Simulation summary

At the PBE+D3(BJ) level, 2H-tungsten(IV) selenide (+2.4% isotropic strain within the (0001) plane) (remark: doubtful) shows a direction-averaged optical dielectric constant of 13.35.